DFT results

crystal; space group; case; theory; remark; result
SiCl₂CH₃* fragmentation step giving CH₃* + SiCl₂* on an Cu(111) slab; -; -; harmonic transition-state theory on rev-vdW-DF2; this method missed its lab check on barriers; "log10 of the forward rate constant in s⁻¹ at 200 °C -0.7; log10 of the forward rate constant in s⁻¹ at 300 °C 1.6; log10 of the forward rate constant in s⁻¹ at 400 °C 3.2; log10 of the reverse rate constant in s⁻¹ at 300 °C, per site at unit coverages 9.2"
a-In–Ga–Zn–O with cation ratio In:Ga:Zn = 5:1:6; -; "Zn atom (neighbours O at 1.94, 1.97, 2.07 and 2.42 Å; H at 1.64 Å; nearest metal Zn at 2.93 Å; 1.64 Å from the defect) at an O vacancy holding one H (charge +1; as H on metal; the missing O was bonded to 1 In and 3 Zn; nearest metals Zn at 1.8 Å, In at 2.1 Å, Zn at 2.4 Å, Zn at 2.4 Å and In at 3.6 Å)"; r²SCAN; "such values missed their lab check; a learned potential made the glass"; "zinc-67 quadrupolar coupling C_Q -17.7 MHz; ηQ 0.16"
SiO₂ on biaxially strained Si₀.₇₅Ge₀.₂₅(001) (in-plane lattice constant of Si); -; Si dangling bond (backed by two Si and one Ge, a centre of the Pb family) near the interface, 0.9 Å into the Si0.75Ge0.25 from interface 1, total charge +1, reaction: Si-H + H in a bond of the channel → bare Si + H2; HISS; "one path at one site in one model; the reactants have a lower arrangement; the same calculation in HSE06 missed its lab check"; "forward reaction barrier 1.03 eV; total-energy change from initial to final state 0.41 eV"
gaseous MoHF2; -; name: difluorohydridomolybdenum; PBE0-D3(BJ)//ωB97X-D3(BJ); the doublet is spin-contaminated, so the true gap may differ much; ΔE_elec (doublet − quartet) 0.55 eV
NH adsorbed on the clean Mo(110) surface; -; molecular adsorption, coverage 0.89 nm⁻²; r²SCAN+rVV10 in VASP; this method missed its lab check; adsorbate binding energy Eb (more negative = stronger binding) -5.98 eV
SiMe3Cl adsorbed on Si0.5Ge0.5(100), with OH on each dimer's Si and H on its Ge, on alternate sides of the row; -; molecular adsorption, coverage 0.82 nm⁻²; r²SCAN+rVV10; one random arrangement of the alloy; "Bader net charge on the adsorbed molecule or its fragments 0.03 e; ΔE_vac on adsorption -0.50 eV"
clean TiN(100) surface; -; "reaction Ru(EtCp)(dmpd) → Ru(dmpd)* + EtCp* (Ru(EtCp)(dmpd) = (2,4-dimethylpentadienyl)(ethylcyclopentadienyl)ruthenium) at a full inhibitor layer of ethanol (bound by EtOH → C2H5O* + ½ H2; 6.7 per nm²), 1.78 nm² surface unit cell, gas-phase pressure of 10 Pa"; transition-state theory on rev-vdW-DF2//r²SCAN+rVV10; "not checked against measurements; a surface atom is drawn up, over an unknown barrier; from a constrained structure, not a true saddle; the final products' energy is unknown; with estimated vibrations"; "log10 of the net rate per site in s⁻¹ at 150 °C, ignoring competing reactions -75.2; log10 of the net rate per site in s⁻¹ at 250 °C, ignoring competing reactions -61.1; log10 of the net rate per site in s⁻¹ at 350 °C, ignoring competing reactions -51.4"
C; Fd-3m; Cd on C's site, in its lowest form at each charge; r²SCAN; -; "V_rel (q = +1, EF = VBM) 15.1 Å3; trace of the relaxation volume tensor for q = +1, EF at the CBM 15.9 Å3; biaxial strain coefficient of the formation energy ((001) plane, tensile strain positive) in charge state +1, Fermi energy at the valence-band maximum -758 meV/%; strain derivative of the defect formation energy under uniaxial tension along [110], charge state +1, Fermi level at the VBM -374 meV/%"
AlMe2Cl adsorbed on bare monoclinic ZrO2(-111); -; molecular adsorption, coverage 0.75 nm⁻²; rev-vdW-DF2//r²SCAN+rVV10; not checked against measurements; adsorption energy relative to ½ [AlMe2Cl]2 -1.81 eV
gas-phase dissociative ionization e⁻ + In(MeCp)Me2 → In(MeCp)Me + CH3⁺ + 2 e⁻; -; -; r²SCAN-D4//ωB97X-D3(BJ); not checked against measurements; reaction threshold energy from thermochemistry at 0 K 12.37 eV
Fe substituting for Se in free-standing monolayer 2H-MoSe₂; -; -; rev-vdW-DF2; "a lower bound, as the guest's own compounds aren't counted; not checked against measurements"; "defect formation energy in the neutral charge state, Mo-rich limit, bulk bcc Fe as the Fe reservoir 3.00 eV; defect formation energy in the neutral charge state, Se-rich limit, bulk bcc Fe as the Fe reservoir 3.92 eV"
low-density non-crystalline InGaZnO₄ (mass density 5.53 g/cm³); -; "Zn atom (bonded to 4 O; 2.47 Å from the defect) at an O vacancy holding one H (charge -1; as H on metal; the missing O was bonded to 1 In and 2 Zn; nearest metals Zn at 1.2 Å, In at 1.9 Å, Zn at 2.1 Å, Ga at 3.1 Å and Zn at 3.7 Å)"; r²SCAN; "not checked against measurements; a learned potential made the glass; metals trap two of the electrons, and in HSE06 such forms are almost never as stable as charge +1; includes a lasting rearrangement of the glass; without the cell's charged background, about 0.2 eV higher per unit of positive charge; with the core hole its sign may differ"; "initial-state ΔBE(Zn 1s) vs. the Zn mean in the defect-free film 0.40 eV; initial-state ΔBE(Zn 1s) vs. the same atom without the defect 0.13 eV"
gaseous Mo(NtBu)2Me2⁻; -; doublet, anion of: bis(tert-butylimido)dimethylmolybdenum; ωB97X-D3(BJ); -; "distance from central Mo to ligand N 1.770 Å; distance from central Mo to ligand C 2.180 Å; θ(C–Mo–C) 89 degrees; min ∠C-Mo-N 109 degrees; ∠(C–Mo–N)_max 110 degrees; θ(N–Mo–N) 124 degrees"
substitutional ruthenium on an zirconium site in a-Ru₅₀Zr₅₀; -; arithmetic mean over sites; r²SCAN; "not checked against measurements; a learned potential made the glass; only 1 site gave a value"; substitution energy relative to bulk Ru and bulk Zr 1.95 eV
α-quartz SiO₂; No. 154; P-on-Si substitution paired with a Zr-on-Si substitution (PSi–ZrSi), C1 geometry, q = +1; RPBE at r²SCAN's lattice; -; average P–O bond length over 4 bonds to the defect P 1.550 Å
interstitial O in amorphous In-Ga-Zn-O with an In:Ga:Zn atomic ratio of 1:4:1; -; site that forms a peroxide in charge state 0, with one O bonded to Ga at 1.96 Å and In at 2.28 Å and the other to Ga at 1.97 and 2.11 Å; r²SCAN; "a learned potential made the glass; not checked against measurements, and a related check on crystals missed; one site in one model"; (2-/0) charge transition level above the VBM 0.86 eV
diamond cubic Si; Fd-3m; Y on Si's site, charge +1, Y relaxed off the site, no free-carrier scattering, 1e20 defects/cm³; r²SCAN + T-matrix and Boltzmann transport; "this method missed its lab check on dopants that give free carriers; rough, as its electronic state depends on the k-points; sensitive to a small gap between the defect's levels"; "200 K lattice thermal conductivity 74.5 W m⁻¹ K⁻¹; 400 K lattice thermal conductivity 43.9 W m⁻¹ K⁻¹; 600 K lattice thermal conductivity 32.7 W m⁻¹ K⁻¹"
NO on the silicon-terminated IrSi(011) surface, Miller index referred to axes b < a < c; -; -; optB88-vdW//rev-vdW-DF2; the same calculation in rev-vdW-DF2 missed its lab check on binding energies; "G_ads (harmonic), 10 Pa, 200 °C -0.34 eV; G_ads (harmonic), 10 Pa, 300 °C -0.09 eV; G_ads (harmonic), 10 Pa, 400 °C 0.17 eV"
tetragonal titanium nitride Ti₂N; No. 136; bound H–vacancy pair, with the vacancy on the Ti site,; r²SCAN+rVV10 on rescaled r²SCAN geometries; not checked against measurements; "base-10 logarithm of the number of vacancies per host atom needed to bind half of the hydrogen atoms at 100 °C -5.9; base-10 logarithm of the number of vacancies per host atom needed to bind half of the hydrogen atoms at 400 °C -3.6; base-10 logarithm of the number of vacancies per host atom needed to bind half of the hydrogen atoms at 800 °C -2.5"
a-In–Ga–Zn–O with cation ratio In:Ga:Zn = 5:1:3; -; "Zn atom (bonded to 4 O; 2.82 Å from the defect) at interstitial H (charge -1; as H on metal; nearest metals In at 2.0 Å, In at 2.0 Å, Zn at 2.4 Å, Zn at 2.8 Å and In at 3.6 Å)"; r²SCAN; "not checked against measurements; a learned potential made the glass; usually not the lowest form at this charge; without the cell's charged background, about 0.2 eV higher per unit of positive charge; with the core hole its sign may differ"; "initial-state ΔBE(Zn 1s) vs. the Zn mean in the defect-free film -0.13 eV; initial-state ΔBE(Zn 1s) vs. the same atom without the defect 0.12 eV"
gas-phase dissociative ionization e⁻ + TeHEt → TeH + C2H5⁺ + 2 e⁻; -; -; CCSD(T)//ωB97X-D3(BJ); not checked against measurements; reaction threshold energy from thermochemistry at 0 K 10.21 eV
monoclinic HfO₂ (P21/c) in which lanthanum takes 6.25% of the metal sites by successively filling neighboring metal planes normal to the polar phase's c axis and is compensated by vacancies at 1.56% of the oxygen positions; -; Hf₃₀La₂O₆₃ supercell, cell shape and volume relaxed to zero stress; r²SCAN+rVV10; -; "angle between the a and c axes of the monoclinic cell (β) 99.4 degrees; volume per cation 34.87 Å3"
amorphous InZnO_x (In/Zn = 1/3); -; "Zn atom (bonded to 4 O; 3.72 Å from the defect) at an O vacancy (charge +2; the missing O was bonded to 1 In and 3 Zn; nearest metals Zn at 1.9 Å, In at 2.6 Å, Zn at 2.7 Å, Zn at 2.7 Å and Zn at 3.1 Å)"; r²SCAN; "such values missed their lab check; a learned potential made the glass; the sign means little, as η is near 1"; "zinc-67 quadrupolar coupling C_Q -18.5 MHz; ηQ 0.96"
S at the Σ5 [001] symmetric tilt grain boundary with (310) boundary plane in fcc Rh; -; 1.09 solutes per nm² of boundary; RPBE; the same calculation in r2SCAN missed its lab check; impurity segregation energy at its preferred segregation site, relative to its preferred site in bulk rhodium (negative if bound) -1.65 eV
m-HfO₂; -; Al-on-Hf substitution paired with an O vacancy (AlHf–VO), charge 0, spin 1/2, on the O site with 3 Hf at a mean 2.08 Å, about C1 symmetry, nucleus: Hf with 7 O at 2.05 to 2.25 Å, 3.38 Å from the atom with the most spin; r²SCAN on HSE06 geometries; "hardly checked against measurements for such a metal; the orbital term is left out, and may be large; the isotropic part lacks core polarization"; "Hf-177 isotropic HFCC 20.4 MHz; ¹⁷⁷Hf anisotropic hyperfine parameter b (A∥ = a + 2b) 0.42 MHz"
the gas-phase dissociation GeMe3(O2CH) → GeMe2(O2CH) + CH3; -; -; PBE0-D3(BJ)//ωB97X-D3(BJ); not checked against measurements; bond dissociation energy D_0 3.39 eV
the aqueous cleavage of the In-O bond of [In(OH)3-OSi(OH)3]⁻ (a cluster model of a silicate of In) by H2O2 (keeping its O-O bond); -; 3 further explicit waters, etchant at 1 mol/L, a path on which the metal first binds the new group; ωB97M-V/SMD//B3LYP-D4; "this method missed its lab check; includes the metal's uptake of water; the metal may hold too few waters; forms with a further bridge, which can be much lower, were left out"; "electronic energy of the reactant complex relative to the isolated reactants -89.2 kJ mol⁻¹; electronic energy of TS1 (In–O bond formation) relative to the isolated reactants -65.6 kJ mol⁻¹; electronic energy of the 1st intermediate (target bond intact, non-water ligand added to the metal) minus the sum of the electronic energies of the isolated reactants -75.5 kJ mol⁻¹; ΔE_elec of transition state TS2 (2-fold H transfer) vs. separated reactants -32.4 kJ mol⁻¹; electronic energy, with respect to the isolated reactants, of the second intermediate with the bond unbroken and a new group other than H2O bound to the metal centre -51.2 kJ mol⁻¹; electronic energy change from the separated reactants to transition state 3 (In-O bond dissociation) -48.1 kJ mol⁻¹"
free-standing monolayer 1H-MoS₂ with one Re_Mo substitutional defect and one adsorbed Ni atom; -; at its final position after adsorption; r²SCAN+rVV10; the spin state depends on the k-mesh; "site-projected moment of Ni (Hirshfeld scheme) 0.01 Bohr magnetons; spin moment of the whole cell (N↑ − N↓) 1 Bohr magnetons"
isolated neutral Ne–Fe diatomic system; -; screened-to-unscreened ratio of the internuclear potential, for the lowest state found; scalar-relativistic r²SCAN; not checked against measurements; "ratio of the interatomic potential to the unscreened nuclear Coulomb repulsion at 1.6 Å 0.00110; ratio of the interatomic potential to the unscreened nuclear Coulomb repulsion at 1.8 Å 0.000515; ratio of the interatomic potential to the unscreened nuclear Coulomb repulsion at 2 Å 0.000265; ratio of the interatomic potential to the unscreened nuclear Coulomb repulsion at 2.2 Å 0.000151; ratio of the interatomic potential to the unscreened nuclear Coulomb repulsion at 2.4 Å 9.08e-05; ratio of the interatomic potential to the unscreened nuclear Coulomb repulsion at 2.6 Å 5.53e-05"
bare Ru(0001); -; "Ru atom (in C12H13Ru; bonded to 8 C, and to 3 Ru of the surface) of reacted (benzene)(1,3-cyclohexadiene)ruthenium (split into C12H13Ru (on Ru) and H (on Ru)), coverage 0.99 per nm²"; PBEsol ΔSCF on r²SCAN+rVV10 geometries; "its lab check passed, but had no case like this; other products may be lower; less sure for a transition metal in a compound"; "BE(Ru 3d5/2) relative to the Fermi edge with single-line experimental calibration 280.05 eV; Ru 3d5/2 relative binding energy (substrate line set to zero) 0.06 eV"
amorphous InGaO_x (In/Ga = 2/1); -; In atom (bonded to 5 O at 2.08 to 2.27 Å), defect-free quenched configuration #1; r²SCAN; "such values missed their lab check, which had only other elements; a learned potential made the glass"; "¹¹⁵In C_Q 196 MHz; ηQ 0.72"
the reaction 14/3 Rh(s) + B2H6(g) → 2/3 Rh7B3(s) + 3 H2(g); -; -; RPBE//rev-vdW-DF2; not checked against measurements; "ΔE_elec of reaction -1.43 eV; reaction Gibbs energy at 200 °C with all gaseous species at partial pressures of 1 bar -2.92 eV; reaction Gibbs energy at 300 °C with all gaseous species at partial pressures of 1 bar -3.15 eV; reaction Gibbs energy at 400 °C with all gaseous species at partial pressures of 1 bar -3.40 eV"